Q: What does r²SCAN give for NiPtZn$_3$ in C2/c, #15?
A: The plasma frequency is 6.03 eV, the rms Fermi velocity is 8.16 ×10⁵ m/s, the resistivity times mean free path is 11.4 ×10⁻¹⁶ Ω m², the lowest plasma frequency is 5.23 eV, the highest plasma frequency is 7.38 eV and the resistivity times mean free path along best axis is 7.88 ×10⁻¹⁶ Ω m².